indium monophosphide (F4̄3m, cubic), APB on (110), laterally displaced from the ideal structure; HSE06 on r²SCAN geometries (remark: not checked against measurements); fault energy per unit area 469 mJ/m²
gallium monoarsenide (F4̄3m, cubic), coherent twin boundary with (111) as the twin plane, twin of rotation type, equibiaxial in-plane tensile strain of 2%; LDA on r²SCAN geometries (remark: not checked against measurements); fault energy per unit area 31.9 mJ/m²
gallium monophosphide (P6₃mc, hexagonal), IDB* inversion domain boundary on (101̄0); DFT-r2SCAN (remark: not checked against measurements); fault energy per unit area 251 mJ/m²
cadmium(II) telluride (F4̄3m, cubic), APB on (110), offset in-plane from the ideal structure, free-hole density nh = 2×10²⁰/cm³; PBEsol on r²SCAN geometries (remark: not checked against measurements); fault energy per unit area 849 mJ/m²
osmium (P6₃/mmc, hexagonal), (0001) I3 (T2) stacking fault; PBEsol on r²SCAN geometries (remark: not checked against measurements); fault energy per unit area 954 mJ/m²
aluminium nitride (P6₃mc, hexagonal), IDB* inversion domain boundary on (101̄0), 3% compressive strain normal to the plane, including the work done against the constant normal stress; DFT-r2SCAN (remark: not checked against measurements); fault energy per unit area 277 mJ/m²
TiGe2 (Fddd), stacking fault on (001), with a shift of 1/4[110], axes b < a < c; PBEsol on r²SCAN geometries (remark: the same calculation in r2SCAN missed its lab check); fault energy per unit area 188 mJ/m²
gallium(III) antimonide (F4̄3m, cubic), four-layer hexagonal inclusion on (111), both interfaces combined; LDA on r²SCAN geometries (remark: not checked against measurements); fault energy per unit area 98.2 mJ/m²
rhodium aluminide (Pm3̄m, cubic), APB on (110), fault vector 1/2[11̄1], laterally relaxed away from the ideal geometry, at 3% compression along the fault normal, work against the constant normal stress included; LDA on r²SCAN geometries (remark: the same calculation in r2SCAN missed its lab check); fault energy per unit area 932 mJ/m²
zinc monoselenide (F4̄3m, cubic), ISF lying in the (111) plane; r²SCAN with an RPA correction (remark: the same calculation in r2SCAN missed its lab check); fault energy per unit area 13.3 mJ/m²
carbon (Fd3̄m, cubic), twinned slab bounded by two (111) twin boundaries three interplanar spacings apart, both interfaces combined; LDA on r²SCAN geometries (remark: not checked against measurements); fault energy per unit area 216 mJ/m²
indium mononitride (P6₃mc, hexagonal), intrinsic I1 fault on the (0001) plane, electron concentration 10×10²⁰ cm⁻³; LDA on r²SCAN geometries (remark: not checked against measurements); fault energy per unit area 28.0 mJ/m²